amorphous HfO2 with 6.7 OH per nm², reaction O-H* + MoO2Cl2 → O-MoO2Cl* + HCl at a full inhibitor layer of bis(dimethylamino)dimethylsilane (bound by SiMe2(NMe2)2 + H* → SiC4H12N* + C2H7N; 1.7 per nm²), 1.19 nm² cell | HSE06-D3(BJ)//r2SCAN+rVV10 (remark: not checked against measurements; a structure isn't fully relaxed; one patch of a glass that a learned potential made) | ΔE_rxn (separated reactants → adsorbed products) -0.97 eV